First-principles data

We ran GGA-PBEsol on monoclinic SiMoO5 (No. 15) and found that its harmonic average of the effective mass of holes over crystal directions is 3.393 m_0, its Hill-averaged shear modulus GH is 49.50 GPa, its E_VRH is 121.1 GPa, its highest phonon frequency at q = 0 for the cell used in the calculation is 1047 cm-1, its Voigt-Reuss-Hill Poisson ratio ν_VRH is 0.224 and its isotropic aggregate VP is 6.053 km s⁻¹.
We ran r2SCAN meta-GGA on SrCaBi2F10 (C2) and found that its harmonic average of the effective mass of holes over crystal directions is 2.235 m_0 and its highest phonon frequency at q = 0 for the cell used in the calculation is 431.1 cm-1.
We ran mBEEF on tetragonal GaAg2BS4 (No. 82) and found that its harmonic average of the effective mass of holes over crystal directions is 0.915 m_0.
When MgLu2SnO6 (R-3) is calculated with r2SCAN+D3(BJ) (remark: doubtful), the harmonic average of the effective mass of holes over crystal directions is 1.957 m_0.
We ran r2SCAN meta-GGA on Na3As (Pm-3m) and found that its harmonic average of the effective mass of holes over crystal directions is 1.343 m_0.
We ran TASK on rhombohedral Al3B2P5 (No. 160) and found that its harmonic average of the effective mass of holes over crystal directions is 0.354 m_0.
We ran GGA-PBEsol on rhombohedral In2MgGeO6 (No. 148) and found that its harmonic average of the effective mass of holes over crystal directions is 1.743 m_0, its Hill-averaged shear modulus GH is 81.08 GPa, its E_VRH is 203.2 GPa, its C11 is 293.9 GPa and its C12 is 114.7 GPa.
When orthorhombic MoMg3P4 (No. 31) is calculated with mBJ (remark: doubtful), the harmonic average of the effective mass of holes over crystal directions is 0.887 m_0.
When tetragonal Na2SeI4 (No. 139) is calculated with GGA-PBEsol, the harmonic average of the effective mass of holes over crystal directions is 1.416 m_0, the C11 is 42.13 GPa, the C12 is 6.66 GPa, the C13 is 1.19 GPa and the C33 is 25.35 GPa.
We ran MS-PBEl on trigonal SnTlYI6 (No. 149) (remark: doubtful) and found that its harmonic average of the effective mass of holes over crystal directions is 4.204 m_0.
We ran GGA-PBEsol on monoclinic HfSnGe2O7 (No. 5) and found that its harmonic average of the effective mass of holes over crystal directions is 1.809 m_0.
We ran GGA-PBEsol on orthorhombic CuLaO2 (No. 51) (remark: doubtful: the gap is so narrow that the bands may be inverted) and found that its harmonic average of the effective mass of holes over crystal directions is 1.018 m_0.
When tetragonal SnCaP2 (No. 122) is calculated with GGA-PBEsol, the harmonic average of the effective mass of holes over crystal directions is 0.384 m_0.
We ran GGA-PBEsol on monoclinic BiLaNa2Te2S2 (No. 10) (remark: doubtful: two programs disagree under PBEsol) and found that its harmonic average of the effective mass of holes over crystal directions is 0.497 m_0.
We ran r2SCAN meta-GGA on HfRhP (F-43m) and found that its harmonic average of the effective mass of holes over crystal directions is 0.292 m_0.
We ran mTASK on orthorhombic RuTeSe (No. 31) and found that its harmonic average of the effective mass of holes over crystal directions is 0.538 m_0.
We ran GLLB-SC on Sc2S2Te (Immm) and found that its harmonic average of the effective mass of holes over crystal directions is 0.333 m_0.
We ran mBJ on orthorhombic Hg3MgSe2Te2 (No. 35) and found that its harmonic average of the effective mass of holes over crystal directions is 0.226 m_0.
We ran vdW-DF-cx on rhombohedral AlGa2B2N5 (No. 160) and found that its harmonic average of the effective mass of holes over crystal directions is 0.752 m_0.
When cubic PbRuTaLi (No. 216) is calculated with rMS-RPBEl, the harmonic average of the effective mass of holes over crystal directions is 0.604 m_0.
When tetragonal Al2AgLiTe4 (No. 121) is calculated with GGA-PBEsol (remark: doubtful), the harmonic average of the effective mass of holes over crystal directions is 0.365 m_0.
We ran rVV10 on rhombohedral AlBi3Se6 (No. 160) and found that its harmonic average of the effective mass of holes over crystal directions is 0.545 m_0.
When monoclinic AuCuBa4O4Cl2 (No. 12) is calculated with HISS (remark: doubtful), the harmonic average of the effective mass of holes over crystal directions is 5.766 m_0.
We ran optB88-vdW on BaSb2O4 (R-3m) and found that its harmonic average of the effective mass of holes over crystal directions is 1.172 m_0.
We ran r2SCAN meta-GGA on rhombohedral AuK2Cs3Sb2 (No. 166) and found that its harmonic average of the effective mass of holes over crystal directions is 0.988 m_0.
When orthorhombic MnAuCsTe2 (No. 67) is calculated with r2SCAN+rVV10 (remark: not the ground state), the harmonic average of the effective mass of holes over crystal directions is 0.883 m_0 and the highest spin magnetic moment among all atomic sites is 4.526 μB.
We ran GGA-PBEsol on monoclinic palladium diarsenide (No. 15) (remark: doubtful) and found that its harmonic average of the effective mass of holes over crystal directions is 0.191 m_0.
We ran DFT-LDA on tetragonal AgYF4 (No. 123) (remark: doubtful) and found that its harmonic average of the effective mass of holes over crystal directions is 8.217 m_0.
When triclinic ScLu2YO6 (No. 1) is calculated with optB88-vdW (remark: doubtful), the harmonic average of the effective mass of holes over crystal directions is 1.628 m_0.
We ran r2SCAN+SOC on K2NaYI6 (R3) and found that its harmonic average of the effective mass of holes over crystal directions is 0.855 m_0.
We ran rVV10 on Ba2AsPS6 (R3) and found that its harmonic average of the effective mass of holes over crystal directions is 0.841 m_0.
When tetragonal ZnNa2SiS4 (No. 82) is calculated with DFT-LDA, the harmonic average of the effective mass of holes over crystal directions is 0.652 m_0.